First-principles data

According to DFT (PBEsol), monoclinic Gd(NO3)(OH)2 in P2_1 has a spin moment of Gd of 6.83 μB.
According to DFT (r2SCAN), C15 GdFe2 has a spin moment of Gd of 7.63 μB and a spin moment of Fe of 2.62 μB.
According to vdW-DF2, CsGdHgSe3 in Cmcm has a spin moment of Gd of 6.87 μB.
At the AM05 level, rock-salt GdAs shows a spin moment of Gd of 6.93 μB.
At the vdW-DF-cx level, orthorhombic GdPt in Pnma shows a spin moment of Gd of 6.96 μB.
According to LAK, orthorhombic GdSi in Pnma has a spin moment of Gd of 7.15 μB.
At the PBE0 level, tetragonal Gd2CuO4 in I4/mmm shows a spin moment of Gd of 6.86 μB and a spin moment of Cu of 0.66 μB.
At the revPBE level, GdRh2Si2 in I4/mmm shows a spin moment of Gd of 7.02 μB.
At the hybrid DFT (HSE06) level, tetragonal GdC2 shows a spin moment of Gd of 6.96 μB.
According to BLYP, huntite-type GdFe3(BO3)4 has a spin moment of Gd of 6.82 μB and a spin moment of Fe of 3.78 μB.
According to DFT (r2SCAN), tetragonal GdAg2 in I4/mmm has a spin moment of Gd of 7.14 μB.
According to DFT (PBEsol), Gd-211 (BaGd2CuO5) has a spin moment of Gd of 6.78 μB and a spin moment of Cu of 0.52 μB.
According to LAK, Gd5Si3 in P63/mcm has a spin moment of Gd of 7.29 μB.
At the DFT (r2SCAN) level, hcp Gd in P6_3/mmc shows a spin moment of Gd of 7.58 μB. In the lab, it shows an ordered moment of 6.44 μB (single crystal, for Gd, local 4f moment by spin density integration, below saturation at unstated measurement temperature, excludes conduction electron polarization, polarized neutron diffraction).
According to DFT (PBEsol), hexagonal GdAgGe in P-62m has a spin moment of Gd of 6.98 μB.
According to DFT (LDA), tetragonal LiGdF4 in I4_1/a has a spin moment of Gd of 6.79 μB.